Computed values

Ac3Be4O10Y(001) surface (P1, triclinic)
functional: DFT (r2SCAN)
surface energy γ: 1.21 J/m²

AlCa2LuO18Sn5Sr3(10-1) surface (P2_1/m, monoclinic)
functional: DFT (r2SCAN)
surface energy γ: 1.14 J/m²

ilmenite-type MnNiO3(0001) surface
functional: r2SCAN+U
surface energy γ: 1.05 J/m²

Ba3MgS3Te2(20-1) surface (P2_1, monoclinic)
functional: r2SCAN+rVV10
remark: perhaps lowered by a distortion
surface energy γ: 0.43 J/m²

As3Ga4N(110) surface (P-43m, cubic)
functional: DFT (r2SCAN)
surface energy γ: 0.53 J/m²

AlInNa2Sn4(110) surface (P2_1, monoclinic)
functional: r2SCAN+rVV10
remark: may be polar
surface energy γ: 0.70 J/m²

AlRe2Ti(111) surface (Fm-3m, cubic)
functional: DFT (r2SCAN)
surface energy γ: 2.22 J/m²

O6WY2(102) surface (P2/c, monoclinic)
functional: r2SCAN+rVV10
surface energy γ: 1.40 J/m²

ordered ZnI2.5Cl0.5(010) surface (C2, monoclinic)
functional: DFT (r2SCAN)
surface energy γ: 0.15 J/m²

F6ORb2W(010) surface (Cm, monoclinic)
functional: r2SCAN+U+rVV10
surface energy γ: 0.26 J/m²

Li2IrSi3 (P63/mmc), (21-30) surface
functional: DFT (r2SCAN)
surface energy γ: 1.14 J/m²

AgKMo6S6(21-30) surface (P-6, hexagonal)
functional: DFT (r2SCAN)
remark: perhaps lowered by a distortion
surface energy γ: 0.26 J/m²

CaSn2O5 (Cmcm), (110) surface
functional: DFT (r2SCAN)
surface energy γ: 0.75 J/m²

BaRu2Sb2 (I4/mmm), (001) surface
functional: DFT (r2SCAN)
surface energy γ: 0.59 J/m²

In3O4(311) surface (Fd-3m, cubic)
functional: r2SCAN+rVV10
surface energy γ: 0.74 J/m²

Sc3B5C (P-62m), (0001) surface
functional: DFT (r2SCAN)
surface energy γ: 3.10 J/m²